SnSeS [R3m], (11-20) surface by r²SCAN+rVV10 → surface energy σ 0.58 J/m²